Simulation summary

We ran DD-PBE0 on HSE06 geometries on the O<sub>N</sub>–V<sub>Ga</sub> center in gallium(III) nitride (GaN) (charge +1, spin 3/2, about Cs symmetry, nucleus: Ga with 4 N at 1.93 to 1.94 Å, 1.94 Å from the atom with the most spin, mean of 2 alike) (remark: a state with opposed spins is lower; the ground state is unsure) and found that its quadrupole coupling eQVzz/h of ⁶⁹Ga is 10.4 MHz and its net spin on the atom (in its Voronoi cell) is -0.002 electrons.
We ran PBEsol on HSE06 geometries on Cu<sub>Ga</sub> in β-gallia (charge -1, spin 1/2, on the Ga site with 6 O at a mean 2.00 Å, about C1 symmetry, nucleus: Ga with 4 O at 1.82 to 1.88 Å, 3.32 Å from the atom with the most spin, mean of 2 alike) and found that its quadrupole coupling eQVzz/h of ⁶⁹Ga is 16.5 MHz and its net spin on the atom (in its Voronoi cell) is 0.005 electrons.